## low-density a-InGaZnO₄ (ρ = 5.24 g/cm³), O atom (bonded to 3 In and 1 Zn; 3.42 Å from the defect) at an O vacancy holding two H (charge +2; as one H on metal and a hydroxyl; the missing O was bonded to 2 Ga and 1 Zn; nearest metals Ga at 1.8 Å, Zn at 2.0 Å, Ga at 2.7 Å, Zn at 3.1 Å and Zn at 3.6 Å)
HSE06 on r2SCAN geometries results
remark: such values missed their lab check; a learned potential made the glass
quadrupole coupling C_Q of ¹⁷O: 2.46 MHz